Simulation summary

## Si5O(AsO4)6 [R-3, No. 148]
r2SCAN results
bulk modulus: 76 GPa

## TeSeO5 [P-1, No. 2]
r²SCAN+D4 results
bulk modulus: 38 GPa

## La2Ru2Al2B (lanthanum ruthenium aluminum boride) [I4/mmm, No. 139]
PBEsol results
bulk modulus: 82 GPa

## Ta7Nb12N20 (tantalum niobium nitride) [P-6m2, No. 187]
PBEsol results
bulk modulus: 343 GPa